DFT results

HSE06 run on BaSr2Ag3O6 (C2/m) finished: volume = 16 Å³ per atom
vdW-DF2 run on Ti5Ta (P2/m) finished: volume = 18 Å³ per atom
r2SCAN run on CaTi2O5 (P-1) finished: volume = 12 Å³ per atom
r2SCAN run on cubic AlCuPtZr (F-43m, #216) finished: volume = 16 Å³ per atom
PBEsol run on monoclinic Ba2SiSe2S3 (Cm, #8) finished: volume = 27 Å³ per atom
rev-vdW-DF2 run on HfZr3S8 (R-3m) finished: volume = 23 Å³ per atom
PET-OMat-S (machine-learned potential) run on HfZrN (P3m1) finished: volume = 16 Å³ per atom
r2SCAN run on Nb4Pt (C2/m) finished: volume = 17 Å³ per atom